Simulation summary

When a film of cubic SrS(100) on tetragonal MgSiAs₂(101) is calculated with r2SCAN+rVV10, the interface separation energy is 0.727 J/m², the shortest film–substrate distance is 2.39 Å and the interface dipole barrier is -1.48 eV.
When Fm-3m Au(111) on P-3m1 SrMg2Bi2(0001) is calculated with r2SCAN+rVV10 (remark: this method failed a lab check: work of separation), the interface separation energy is 1.39 J/m².
When a film of fcc Pt(111) on cubic Li₃Sb(111) is calculated with r2SCAN+rVV10 (remark: this method failed a lab check: work of separation), the interface separation energy is 1.86 J/m².
We ran r2SCAN+rVV10 on a film of hexagonal Zr(0001) on cubic CaS(100) (remark: this method failed a lab check: work of separation) and found that its interface separation energy is 1.17 J/m².
We ran r2SCAN+rVV10 on Fm-3m TiC(100) on I213 Hg3S2Cl2(100) (remark: this method failed a lab check: work of separation) and found that its interface separation energy is 0.668 J/m².
When a film of cubic InSb(110) on tetragonal Sr₄P₂O(001) is calculated with r2SCAN+rVV10, the interface separation energy is 0.506 J/m², the shortest film–substrate distance is 2.79 Å and the interface dipole barrier is 1.63 eV.
When a film of rhombohedral Al₆Ge₅(101̄1) on orthorhombic Bi₂SiO₅(100) is calculated with r2SCAN+rVV10, the interface separation energy is 2.04 J/m², the shortest film–substrate distance is 1.75 Å and the interface dipole barrier is 0.624 eV.
When a film of antifluorite K₂Te(110) on P-AuBr(001), coincidence cell 2 is calculated with r2SCAN+rVV10, the interface separation energy is 0.241 J/m², the shortest film–substrate distance is 3.15 Å and the interface dipole barrier is -0.671 eV.
When Pbam Ru5Si3(110) on F-43m InSb(110) is calculated with r2SCAN+rVV10 (remark: this method failed a lab check: work of separation), the interface separation energy is 2.39 J/m².
We ran r2SCAN+rVV10 on a film of fcc Pt(110) on 2H-AgAlO₂(101̄0) (remark: this method failed a lab check: work of separation) and found that its interface separation energy is 1.56 J/m².
We ran r2SCAN+rVV10 on a film of hexagonal WC(101̄0) on hexagonal PtSn(101̄0), coincidence cell 2 and found that its interface separation energy is 1.94 J/m², its shortest film–substrate distance is 2.13 Å and its Φ(WC) − Φ(PtSn) is 0.870 eV.
We ran r2SCAN+rVV10 on I4/mmm Ca4Sb2O(001) on F-43m BeS(110) and found that its interface separation energy is 0.375 J/m², its shortest film–substrate distance is 2.74 Å and its interface dipole barrier is -0.614 eV.
When a film of WC-type ZrTe(101̄0) on cubic ZnS(100) is calculated with r2SCAN+rVV10 (remark: this method failed a lab check: work of separation), the interface separation energy is 0.483 J/m².
We ran r2SCAN+rVV10 on Fm-3m K2SnCl6(110) on P42/mnm SnO2(110) and found that its interface separation energy is 0.457 J/m², its shortest film–substrate distance is 2.64 Å and its interface dipole barrier is -1.09 eV.
We ran r2SCAN+rVV10 on I4/mcm Cr5B3(101) on I-42d ZnSiAs2(100), fit 2 (remark: this method failed a lab check: work of separation) and found that its interface separation energy is 2.91 J/m².
We ran r2SCAN+rVV10 on Fm-3m ZrN(100) on I-42m V3S(100), fit 2 and found that its interface separation energy is 3.48 J/m², its shortest film–substrate distance is 1.98 Å and its Φ(ZrN) − Φ(V₃S) is -1.44 eV.
When a film of cubic HfN(100) on cubic Xe(100) is calculated with r2SCAN+rVV10 (remark: this method failed a lab check: work of separation), the interface separation energy is 0.237 J/m².
When a film of monoclinic ZnWO₄(010) on ε-ZnO₂H₂(101), coincidence cell 2 is calculated with r2SCAN+rVV10, the interface separation energy is 0.892 J/m², the shortest film–substrate distance is 1.87 Å and the interface dipole barrier is 0.741 eV.
We ran r2SCAN+rVV10 on a film of trigonal PtSe₂(0001) on hexagonal ZnS(0001)A [4H polytype] (remark: this method failed a lab check: work of separation) and found that its interface separation energy is 0.286 J/m².
When a film of fcc Ni(110) on fcc Co(110), coincidence cell 3 is calculated with r2SCAN+rVV10, the interface separation energy is 5.95 J/m², the shortest film–substrate distance is 2.44 Å and the Φ(Ni) − Φ(Co) is -0.258 eV.
We ran r2SCAN+rVV10 on a film of fluorite CaF₂(110) on tetragonal CaMoO₄(001), coincidence cell 3 and found that its interface separation energy is 0.807 J/m², its shortest film–substrate distance is 2.25 Å and its interface dipole barrier is -1.20 eV.
We ran r2SCAN+rVV10 on the CuAlO₂(011̄2) (delafossite structure)–Os(0001) interface (remark: this method failed a lab check: a work of adhesion's change between two substrates) and found that its work of interfacial separation per unit area is 1.56 J/m², its W_ad (capped at 2γ_metal) is 1.56 J/m² and its equilibrium contact angle is 125 deg.
When a film of β-PbF₂(111) on cubic HfO₂(111) is calculated with r2SCAN+rVV10, the interface separation energy is 0.936 J/m², the shortest film–substrate distance is 2.10 Å and the interface dipole barrier is -0.731 eV.
When a film of trigonal La₂O₃(011̄1) on tetragonal LaOF(101), coincidence cell 2 is calculated with r2SCAN+rVV10, the interface separation energy is 1.20 J/m², the shortest film–substrate distance is 2.41 Å and the interface dipole barrier is -0.838 eV.
We ran r2SCAN+rVV10 on a film of hexagonal GaN(112̄0) on monoclinic HfS₃(001) and found that its interface separation energy is 0.366 J/m², its shortest film–substrate distance is 2.90 Å and its interface dipole barrier is 0.628 eV.
When a film of fcc Ag(111) on trigonal Sc₂C(0001) is calculated with r2SCAN+rVV10, the interface separation energy is 2.44 J/m², the shortest film–substrate distance is 2.73 Å and the Φ(Ag) − Φ(Sc₂C) is 0.299 eV.
When a film of cubic PtAl(111) on cubic BAs(111)B, coincidence cell 3 is calculated with r2SCAN+rVV10 (remark: this method failed a lab check: work of separation), the interface separation energy is 2.78 J/m².
When Fm-3m Au(110) on Im-3m Fe(110) is calculated with r2SCAN+rVV10, the interface separation energy is 3.55 J/m², the shortest film–substrate distance is 2.58 Å and the Φ(Au) − Φ(Fe) is 0.0263 eV.
We ran r2SCAN+rVV10 on a film of orthorhombic MgGeN₂(010) on orthorhombic AlGaN₂(100) [wurtzite (11-20)] and found that its interface separation energy is 4.60 J/m², its shortest film–substrate distance is 1.86 Å and its interface dipole barrier is -0.445 eV.
We ran r2SCAN+rVV10 on a film of cubic LiCl(100) on orthorhombic GeSe(100) and found that its interface separation energy is 0.249 J/m², its shortest film–substrate distance is 3.36 Å and its interface dipole barrier is 0.00830 eV.
We ran r2SCAN+rVV10 on Cmcm TiSi2(021) on Fm-3m Na2Te(110), fit 2 (remark: this method failed a lab check: work of separation) and found that its interface separation energy is 0.608 J/m².
When Fm-3m Pt(111) on Fm-3m Cu(111), fit 3 is calculated with r2SCAN+rVV10, the interface separation energy is 4.10 J/m², the shortest film–substrate distance is 2.42 Å and the Φ(Pt) − Φ(Cu) is 0.770 eV.